Computed values

Compound & Space group & Functional & CIELAB lightness & CIELAB red-green coordinate a* & Yellowness (b*) & Chroma in the CIE L*a*b* colour space \\
\hline
TeSe & Pmmn & r2SCAN+rVV10 & 70 & -2 & 6 & 6 \\
Ti3NbIn2 & P4/mmm & DFT (r2SCAN) & 77 & -1 & 4 & 4 \\
SrPt$_{4}$Si$_{12}$ & Im$\bar{3}$ & DFT (r2SCAN) & 72 & 2 & -1 & 3 \\
Nb$_{3}$Rh$_{4}$Zn & Pmma & DFT (r2SCAN) & 82 & 0.00 & 3 & 3 \\
Ta$_{2}$MoMn & Pmma & DFT (r2SCAN) & 81 & -2 & 1 & 2 \\
Mg2ZnSi & Amm2 & DFT (r2SCAN) & 78 & -1 & -2 & 3 \\
Cu$_{5}$Zn & C2/m & DFT (r2SCAN) & 88 & 5 & 12 & 13 \\
MgCu$_{5}$Al$_{2}$ & P4/mmm & DFT (r2SCAN) & 74 & -5 & -10 & 11 \\
Au$_{3}$SnBi$_{2}$ & Cmcm & r2SCAN+rVV10 & 85 & 0.00 & 3 & 3 \\
Pd$_{8}$Si$_{2}$Bi & C2/m & DFT (r2SCAN) & 79 & 0.00 & 3 & 3 \\
PtCu$_{15}$Au$_{4}$ & P4/mmm & DFT (r2SCAN) & 84 & 1 & 8 & 8 \\
Ag$_{2}$InGeS$_{4}$ & I$\bar{4}$ & DFT (r2SCAN) & 57 & -8 & 4 & 9 \\
Ti$_{2}$CP & P6$_{3}$/mmc & DFT (r2SCAN) & 74 & 1 & 0.00 & 1 \\
CaPd$_{6}$In$_{6}$ & Immm & DFT (r2SCAN) & 83 & -1 & 10 & 10 \\
TiCoNi$_{2}$ & I4/mmm & DFT (r2SCAN) & 80 & 1 & -4 & 4 \\
tetragonal Cu2NdSi2 & I4/mmm & DFT (r2SCAN) & 75 & 4 & 1 & 4 \\